DFT results

- ZnTlAs3O6 (space group R3): HSE03 conduction-band effective mass 0.74 m_e
- KCa2InBr6 (space group R3): r²SCAN+SOC conduction-band effective mass 0.75 m_e
- ordered MgSn0.5Ge0.5N2 (space group I-4): AK13 conduction-band effective mass 0.29 m_e
- SrGeSSe (space group P4/mmm): DFT (PBEsol) conduction-band effective mass 0.17 m_e
- La2Bi2O4SeS (space group Pm): DFT (PBEsol) conduction-band effective mass 0.88 m_e
- LiBeP (space group P4/nmm), +1.5% uniaxial strain along [001]: LDA (VWN) conduction-band effective mass 0.32 m_e
- BaMg2S3 (space group P-3m1): GLLB-SC conduction-band effective mass 0.52 m_e
- LiAg2NbSeS3 (space group Cm): DFT (r2SCAN) conduction-band effective mass 1.31 m_e
- MgCd2PClI2 (space group Pm): EV93 conduction-band effective mass 0.30 m_e
- SnSi4O9 (space group C2): AM05 (remark: doubtful) conduction-band effective mass 1.57 m_e
- half-Heusler TiCoAs: DFT-LDA conduction-band effective mass 0.98 m_e
- Mg2HgO3 (space group P42/mmc): LAK conduction-band effective mass 0.28 m_e
- Na2HgBr2Cl2 (space group Cmmm): DFT (r2SCAN) conduction-band effective mass 0.41 m_e
- TiSe2Cl2 (space group P-1): rVV10 (remark: doubtful) conduction-band effective mass 2.53 m_e
- K3Lu3Se2S4 (space group C2/m): PBEsol+D3(BJ) (remark: doubtful) conduction-band effective mass 0.56 m_e
- PbCaF4 (space group P4/mmm): DFT (r2SCAN) conduction-band effective mass 0.85 m_e
- K4Na4SOSe2 (space group I4mm): DFT-LDA conduction-band effective mass 0.26 m_e
- SrGe2Te3 (space group P-3m1): rev-vdW-DF2 conduction-band effective mass 0.13 m_e
- ordered AlP0.5As0.25Sb0.25 (space group P-4m2): MGGAC conduction-band effective mass 0.30 m_e
- RbAgZrF6 (space group P312): DFT (r2SCAN) conduction-band effective mass 0.73 m_e
- ordered In0.2Ga0.4Al0.4P (space group Imm2): DFT (r2SCAN) (remark: doubtful) conduction-band effective mass 0.36 m_e
- Na2PdO3 (space group C2/m): SOGGA11 conduction-band effective mass 1.93 m_e
- Al3As2Sb (space group Cmc21): DFT (PBEsol) conduction-band effective mass 0.18 m_e
- Cd2SnO4 (space group C2/m): SCAN+rVV10 conduction-band effective mass 0.19 m_e [experimental value: Cd2SnO4 (phase not stated): electron mass = 0.25 m_e (film, degenerate n-type, highest value among samples, infrared plasma reflectivity)]
- InGa3Al2N6 (space group Pmm2): DFT (r2SCAN) conduction-band effective mass 0.21 m_e
- Cd6TeSe5 (space group Cm): DFT (r2SCAN) conduction-band effective mass 0.09 m_e
- ordered Hg0.25Zn0.75S0.75Se0.25 (space group P3m1): DFT (r2SCAN) conduction-band effective mass 0.14 m_e
- InAsO4 (indium orthoarsenate) (space group Cmcm): DFT (r2SCAN) conduction-band effective mass 0.30 m_e
- NaICl6 (space group R-3): hybrid DFT (HSE06) conduction-band effective mass 2.46 m_e
- RbNa2Sc3Se6 (space group Cm): DFT (r2SCAN) (remark: doubtful) conduction-band effective mass 0.87 m_e
- MgSc2SiO6 (space group I4/m): DFT (PBEsol) conduction-band effective mass 1.23 m_e
- NaLiBe2As2 (space group P-3m1): DFT (PBEsol) conduction-band effective mass 0.37 m_e